Computed values

* SiO2/4H-SiC(1-100), Si atom (bonded to 4 O at 1.59 to 1.77 Å; 3.9 Å from the defect's centre; 3.0 Å into the amorphous SiO2 from the interface) at an O vacancy (charge +2; 4.6 Å into the amorphous SiO2 from the interface) in a stack: HSE06 (remark: one small model of the interface; atoms move off their sites) net charge on Si from ground-state IAO population analysis 1.84 e